First-principles data

With rev-vdW-DF2//r2SCAN+rVV10, we obtain for Zr(NMe2)4 adsorbed on dried amorphous SiO2, with strained, exposed Si and 1.4 free OH per nm² (coverage 0.69 per nm², intact) (remark: the same calculation in r2SCAN+rVV10 missed its lab check; one small patch, and a learned potential made the glass; the surface is metastable, as it has a lower form) an adsorption energy (negative if bound) of -3.54 eV.

With rev-vdW-DF2//r2SCAN+rVV10, we obtain for Mo(NtBu)2(NMe2)2 adsorbed on Si(100)-(2×1), with one OH and one H on each dimer, and every OH on the same side of the row (coverage 0.42 per nm², intact) (remark: not checked against measurements; at best metastable, as a reacted form is lower in r2SCAN+rVV10) an adsorption energy (negative if bound) of -0.91 eV.